First-principles data

With HSE06 with spin–orbit coupling, we obtain for the GaAs0.4375P0.4375Sb0.125/Ga0.125In0.875P heterojunction grown on GaAs(001) a conduction band offset (Ga0.125In0.875P relative to GaAs0.4375P0.4375Sb0.125) of -0.343 eV, a valence band offset (GaAs0.4375P0.4375Sb0.125 relative to Ga0.125In0.875P) of 0.344 eV, a calculated band gap of GaAs0.4375P0.4375Sb0.125 of 1.49 eV and a calculated band gap of Ga0.125In0.875P of 1.49 eV.
Calculations on Fe(100) [Im-3m] on top of CaSnO3(010) [Pnma] with r2SCAN+rVV10 with HSE06 band edges (remark: this method failed a lab check: a barrier's change between two metals on one substrate) yield a barrier height Φ_Bn of 1.12 eV and a barrier height Φ_Bp of 3.09 eV.
With DFT (r2SCAN), we obtain for Tl2Sc6O in Fm-3m a bulk modulus B of 84 GPa.
With HSE06 with spin–orbit coupling, we obtain for the AlSb/Al0.8125In0.1875Sb heterojunction grown on AlSb(001) a conduction band offset (Al0.8125In0.1875Sb relative to AlSb) of -0.00171 eV, a valence band offset (AlSb relative to Al0.8125In0.1875Sb) of -0.145 eV, a calculated band gap of AlSb of 1.54 eV and a calculated band gap of Al0.8125In0.1875Sb of 1.40 eV.